Computed values

With r²SCAN, we obtain for a slab cut parallel to the (11-20) plane of TiZnGa (~8 Å thick, outermost Ga replaced by Pb) a density of states within about 0.2 eV of the Fermi level of 0.520 states/eV per atom.